First-principles data

With PBEsol, we obtain for Al₂GaIn₃Sb₆ (Pmm2) a ΔE_f of -0.08 eV atom⁻¹.